First-principles data

HISS run on Mg_Ga substitutional defect near the Al2O3/GaN(0001) interface, 0.6 Å into the GaN from its (0001) gallium-face interface with Al2O3 (interface 1) (remark: one site in one model; involves a charge at which the stack's own anions bond to each other; the same calculation in HSE06 missed its lab check) finished: thermodynamic charge-state transition energy (+1/0) from the valence band top of GaN = 0.74 eV